First-principles data

Within r²SCAN, the (110) surface of CNY<sub>4</sub> (space group #74) (film thickness 7.5 Å) is found to have a work function φ of 2.5 eV.
Within r²SCAN, the Mn<sub>Sc</sub> defect (site 2 of 5) in Al<sub>3</sub>FeSc<sub>12</sub> (space group #123) (1/24 substitution) (remark: doubtful) is found to have a substitutional energy of 0.3 eV.
Ga<sub>2</sub>In<sub>5</sub>N<sub>7</sub> (space group #119) was studied in GFN1-xTB (tight binding), where its G<sub>VRH</sub> equals 34.52 GPa, its E<sub>Hill</sub> equals 90.93 GPa, its single-crystal elastic constant C11 equals 132.5 GPa, its single-crystal elastic constant C12 equals 50.03 GPa, its single-crystal elastic constant C13 equals 66.29 GPa and its single-crystal elastic constant C33 equals 115.8 GPa.
The Cr<sub>Ga</sub> defect (site 1 of 2) in GaSe (space group #187) (1/16 substitution) was studied in r2SCAN+D3(BJ) (remark: doubtful: the moment doesn't fit the electron count, so bands are partly filled on this k-mesh), where its total spin moment per cell equals 3.107 μ_B and its maximum atom-resolved spin moment equals 3.360 μ_B.
The Zn<sub>Ga</sub> defect in CGaNSc<sub>3</sub> (space group #164) (1/6 substitution) was studied in HSE06, where its density of states within about 0.4 eV of the Fermi energy equals 0.402 states/eV per atom.
Within MS-PBEl, a neutral N-on-P antisite in Ga4AlN4P (space group Imm2) (50-atom cell) is found to have a density of states within about 0.4 eV of the Fermi energy of 0.034 states/eV per atom.
Within PET-OMAD-S (machine-learned potential), Ba<sub>3</sub>Bi<sub>2</sub>Ni<sub>2</sub>O<sub>12</sub>Sr (space group #115) is found to have a highest Γ-point phonon frequency of the simulation cell of 555.0 cm-1 and a formation energy referenced to the Fm-3m phases of Ba<sub>2</sub>NiBiO<sub>6</sub> and Sr<sub>2</sub>NiBiO<sub>6</sub> of 1.227 meV per atom.
MgPbSe<sub>2</sub> (space group #160) was studied in MACE-MPA-0 (machine-learned potential), where its formation energy from the elements equals -0.8 eV/atom.